rev-vdW-DF2 gives monoclinic HfIn₂Se₃ (P2₁/m) a density of 6.508 g/cm³, a mean distance to the nearest neighbour of 2.776 Å, a lattice constant a of 8.150 Å, a lattice constant b of 3.852 Å, a lattice constant c of 10.58 Å and a β of the conventional cell of 97.82 °.

r²SCAN gives Ba2SrPd9 (C2/m) a density of states within about 0.4 eV of the Fermi level of 0.640 states/eV per atom.

GGA-PBEsol gives the (112̄0) surface of rhombohedral AgCu₂Pt (R3̄m) (6.8-Å-thick slab) (remark: doubtful) a density of states within about 0.2 eV of the Fermi level of 0.472 states/eV per atom.

r2SCAN+D4 predicts that tetragonal ordered LiBr₀.₅I₀.₅ (I4̄2d) has an electron effective mass of 0.38 m_e.

HSE06+D3 gives a nanosheet of orthorhombic IScTe (Pmmn) (layer count 3) a calculated smallest direct gap of 1.523 eV and a hole mass (harmonic mean over directions) of 0.261 m_e.

GGA-PBEsol gives Fe4Rh5Zn (P4/mmm) a calculated band gap of 0.00 eV.

r²SCAN gives orthorhombic Mo₂TaTi (Cmcm) a formation energy of -0.10 eV/atom.

r²SCAN gives Pb substituting for Sn in Ag2La4HgSn (Pmmm) (1 in 4) a substitution energy of 0.24 eV.

r2SCAN+D3(BJ) gives Si on the Ti site in 1T-S₂Ti (on 1 of 9 sublattice sites) a substitution energy of 3.09 eV.

GGA-PBEsol predicts that Au on the Mn site in hexagonal CoGeMn (on 1 of 12 sublattice sites) has a density of states within about 0.4 eV of the Fermi level of 0.779 states/eV per atom, a spin polarisation near the Fermi level of -12.91 %, a net spin moment of the cell of 32.05 μB and a largest spin moment on one atom of 2.783 μB.

EV93 gives S on the P site in trigonal In₃PSb₂ (P3̄m1) (on 1 of 4 sublattice sites) a density of states within about 0.4 eV of the Fermi level of 0.463 states/eV per atom.

r2SCANh gives a neutral O vacancy (next to 1 Ni and 2 Pt) in CaNiPt3O8 (R-3m) (26-atom cell) a calculated widest gap near the Fermi level of 1.957 eV, a calculated gap between filled and empty levels of 1.957 eV, a net spin moment of the cell of 4 μB and a largest spin moment on one atom of 1.747 μB.

optB88-vdW predicts that a neutral Ag vacancy in HfPd2Ag (P4/mmm) (32-atom cell) has a density of states within about 0.4 eV of the Fermi level of 0.374 states/eV per atom.

PBEsol+DMFT gives a neutral Cr vacancy defect in trigonal BrCrSe (P3m1) (27 atoms per supercell) a largest lasting moment of a d shell in the paramagnet of 3.275 μB and a largest instantaneous moment of a d shell of 3.478 μB.

MACE-MPA-0+D3(BJ) (machine-learned potential) gives Hf2Pt2AlSb (I-42d) a shear modulus (Hill average) of 61.17 GPa, a Young's modulus (Hill average) of 163.0 GPa, an elastic constant C11 of 231.8 GPa, an elastic constant C12 of 131.1 GPa, an elastic constant C13 of 125.9 GPa and an elastic constant C33 of 230.0 GPa.

r²SCAN gives Se on the In site in delafossite AgInO₂ (R3̄m) (on 1 of 7 sublattice sites) a substitution energy of 5.10 eV.